First-principles data

Formula & Symmetry & System & Method & Substitution energy [eV] \\
\hline
yttrium scandium indium nitride YSc$_3$In$_2$N$_6$ & Pm & Pb incorporated on the In sublattice (site 2 of 2), 1 of 4 replaced & DFT-PBEsol & 2.55 \\